Computed values

AM05 gives rhombohedral PtF3 (R-3c) a mean density of states in a window of roughly ±0.4 eV centred on EF of 0.542 states/eV per atom.
TM gives Fe9Zn2Cd (Cmmm) (remark: doubtful) a mean density of states in a window of roughly ±0.4 eV centred on EF of 0.818 states/eV per atom, a spin polarization ratio near the Fermi energy of 6.95 % and a largest local spin magnetic moment μ_spin of 2.014 μ_B.
PBEsol predicts that TiNi4 (I4/m) has a mean density of states in a window of roughly ±0.4 eV centred on EF of 1.245 states/eV per atom.
TPSS gives tetragonal AgSn2 (I4/mcm) a mean density of states in a window of roughly ±0.4 eV centred on EF of 0.409 states/eV per atom.
rVV10 gives tetragonal NiBiIn4 (P4/mmm) a mean density of states in a window of roughly ±0.4 eV centred on EF of 0.495 states/eV per atom.
PBEsol gives TiRu2RhAl2 (P2/m) a mean density of states in a window of roughly ±0.4 eV centred on EF of 0.453 states/eV per atom.
PBEsol gives tetragonal CaZn (P4/mmm) (on the lattice of EuZn) a mean density of states in a window of roughly ±0.4 eV centred on EF of 0.680 states/eV per atom and a frequency of the highest optical mode at Γ in the computed cell of 174.1 cm⁻¹.
r2SCAN gives Ba3Pd3Zn3CdSi2 (Cm) a mean density of states in a window of roughly ±0.4 eV centred on EF of 0.539 states/eV per atom.
TPSS predicts that orthorhombic Ca2CuO3 (Immm) has a mean density of states in a window of roughly ±0.4 eV centred on EF of 0.138 states/eV per atom.
PBEsol predicts that cubic Pd4AlGa3 (Im-3m) has a mean density of states in a window of roughly ±0.4 eV centred on EF of 0.353 states/eV per atom and a frequency of the highest optical mode at Γ in the computed cell of 246.2 cm⁻¹.
vdW-DF-cx predicts that hexagonal Nb2PtAl3 (P63/mmc) has a mean density of states in a window of roughly ±0.4 eV centred on EF of 0.431 states/eV per atom.
AM05 predicts that monoclinic LuWO4 (P2/c) (at 10 GPa) has a mean density of states in a window of roughly ±0.4 eV centred on EF of 0.450 states/eV per atom.